When a two-dimensional (2D) nanosheet of Mo1 Se10 Sn2 Ti2 [C2] (1 layer) is calculated with rev-vdW-DF2, the energy of formation is -0.54 eV per atom.